formula, space group, system, functional, remark, formation energy from the elements [eV/atom], measured
ZrAl3-type Pd3In, I4/mmm, -, PET-OMat-S (machine-learned potential), -, -0.46, -
BaSrPb2O6, P4mm, -, MACE-MPA-0 (machine-learned potential), -, -1.80, -
Zr2Co2In, P4/mbm, -, PBE, -, -0.36, -
LaInO3, P3m1, -, LDA, -, -2.73, -
Hf2Si2PI, P4mm, -, PET-OMat-S (machine-learned potential), -, -0.59, -
beta-Ge3N4, P63/m, starting from the P63 structure, WC, doubtful: it includes the strain energy of another functional's geometry, -0.15, Ge3N4 (phase not stated): formation enthalpy -61.9 kJ/mol (298 K)
Co2RuPdSi8, Pmm2, -, r2SCAN, -, -0.33, -
TiMoC2, P4/mmm, -, PBEsol, -, -0.51, -
Zn3Se2S, Cmc21, -, PBEsol, -, -0.71, -
CoPdSi4, P4/mmm, -, PBE, -, -0.34, -
AlTaO4, P-4m2, -, PBE, -, -2.70, -
KGeI3, R3m, -, r2SCAN, -, -0.97, -